Interstitial I in MgHg4Te5 (space group I-4m2) was studied in r2SCAN+rVV10, where its volume occupied by a single inserted I atom equals 42.2 Å³ and its M_tot(host cell + one I atom) − M_tot(host cell) equals 0.00 μB.